Simulation summary

We ran r²SCAN+rVV10//rev-vdW-DF2 on SiH3CH3* → CH3* + SiH3* on C54-TiSi2(111) (Si-terminated) with 8.8 Si/nm² preadsorbed (A = 1.36 nm²) (remark: the same calculation in rev-vdW-DF2 missed its lab check on clean surfaces' barriers; it binds differently on the clean surface) and found that its ΔEa,app (covered − clean), with gas-phase reference states is 0.98 eV.

When an ordered monolayer of the thiol C8H18S (R-SH → RS* + H*, R = octyl, H* on a surface anion) on bare rutile GeO2(110) (4.2 molecules per nm², 3 per cell) is calculated with rev-vdW-DF2 (remark: this kind of calculation missed its lab check; sensitive to the slab's thickness; not every molecule is bonded to the surface; protons moved, so the layer isn't quite the equation's product), the height of the monolayer's topmost atom above that of the uncoated surface, excluding hydrogen atoms is 9.7 Å.

When an orthorhombic (Pca2_1) Hf0.5Zr0.5O2(001) ferroelectric capacitor with W(110) electrodes at zero bias (8 cation planes thick, ordered alloy, bcc W strained to fit the film, single domain, polarization counted from cubic fluorite, with Sn in place of all the outermost cations at its top interface, polarized toward the top interface, at the interface that the polarization points away from) is calculated with r²SCAN+rVV10 (remark: not checked against measurements; an interface reacted), the N_contacts/A for Hf(film)–W(electrode) is 13.9 per nm², the closest Hf(film)···W(electrode) contact is 2.95 Å and the mean contact distance d(Hf_film–W_electrode) is 3.49 Å.

We ran PBEsol on r²SCAN geometries on Os diffusing by the vacancy mechanism in AlIr (Pm-3m, cubic) (replacing iridium, with an iridium-site vacancy as its partner) (remark: not checked against measurements; an upper bound; activation energies built on it missed their lab check) and found that its migration barrier in all three dimensions is 5.66 eV and its peak energy of the highest impurity–vacancy exchange step, measured from the most strongly bound impurity–vacancy pair is 5.03 eV.